Task: estimate the r2SCAN+U result for trigonal lanthanum nickel manganite (La₂NiMnO₆) (P321, #150).
Answer: cell volume per atom 12.0 Å³ per atom

Task: estimate the DFT (r2SCAN) result for tetragonal Cu₄MgO₃ (P-42c, #112).
Answer: cell volume per atom 13.5 Å³ per atom

Q: What does DFT (r2SCAN) give for tetragonal Ta₆GeBi (I4/mmm, #139)?
A: The cell volume per atom is 19.7 Å³ per atom.

Q: What does r2SCAN+U+rVV10 give for monoclinic Bi₂CoSnO₆ (Pc, #7)?
A: The cell volume per atom is 13.1 Å³ per atom.

Task: estimate the DFT (PBEsol) result for hexagonal TiMnGe (P-62m, #189).
Answer: cell volume per atom 13.3 Å³ per atom

Task: estimate the r2SCAN+rVV10 result for trigonal ZnGaPO (P3, #143).
Answer: cell volume per atom 15.9 Å³ per atom

Q: What does r2SCAN+rVV10 give for triclinic Cs₄CuGaTe₄ (P-1, #2)?
A: The cell volume per atom is 42.8 Å³ per atom.

Q: What does r2SCAN+rVV10 give for V2Au3P3 (C2/m)?
A: The cell volume per atom is 15.1 Å³ per atom.